- GaCoRuZr (space group F-43m, cubic): HSE06 (remark: doubtful) calculated smallest direct gap 0.337 eV
- ordered RuGe0.5Si0.5 (space group P21, monoclinic), +2.4% biaxial strain parallel to (010): PBEsol V/N 14 A^3/atom